SrIrGe [P4/nmm] by r2SCAN+rVV10 (remark: metallic, and in good metals electrons carry most of the heat) => bulk over shear modulus 1.14, longitudinal sound speed 3.17 km/s, transverse sound speed 2.02 km/s, mean sound speed 2.22 km/s, Debye temperature 229 K, minimum lattice thermal conductivity 0.48 W/(m K)
Dy5Ho3N8 [R-3m] by HSE06 (remark: 4f levels left out) => calculated band gap 0.86 eV